First-principles data

HSE06 on r2SCAN geometries predicts that an O atom (bonded to 4 In; 2.78 Å from the defect) at two interstitial H from a split H2 (charge 0; as one H on metal and a hydroxyl; the metals nearest to either H are In at 1.9 Å, In at 2.0 Å, In at 2.5 Å, In at 2.6 Å and In at 2.7 Å) in In-Ga-Zn oxide (amorphous, 10:1:1 metal atomic ratio) (remark: such values missed their lab check; a learned potential made the glass) has a C_Q(¹⁷O) of 2.12 MHz.